Calculated properties

Within rev-vdW-DF2, RuCp adsorbed on Al/Ru-terminated RuAl(110) is found to have a shortest bond from adsorbate Ru to surface Ru of 2.39 Å, a shortest Ru–Al bond length between adsorbate and surface of 2.70 Å, a largest Ru-C bond length inside the adsorbate of 2.28 Å and a length of the longest C-C bond within the adsorbed species of 1.44 Å. adsorbed RuCl₂(CO)₃ on Ru(0001) with preadsorbed CO at 7.9 per nm² (cell cross-section 1.02 nm^2) was studied in rev-vdW-DF2, where its shortest bond from adsorbate Ru to surface Ru equals 2.87 Å, its shortest C–Ru bond length between adsorbate and surface equals 2.13 Å, its shortest O–Ru bond length between adsorbate and surface equals 2.15 Å, its shortest Cl–Ru bond length between adsorbate and surface equals 2.41 Å, its largest Ru-C bond length inside the adsorbate equals 1.95 Å and its largest C-O bond length inside the adsorbate equals 1.25 Å.